DFT results

amorphous Al2O3 with no terminating surface groups, bis(ethylcyclopentadienyl)ruthenium adsorbed on a full inhibitor layer of aniline (bound by aniline → C6H6N* + H*; 2.7 per nm²), surface cell area 1.11 nm² by r²SCAN+rVV10 (remark: one patch of a glass that a learned potential made) -> nearest-neighbour distance from the molecule's H to surface Al 2.79 Å, height of the precursor Ru atom above the topmost heavy atom of the undisturbed layer -1.1 Å, net Bader charge of the adsorbed molecule -0.03 e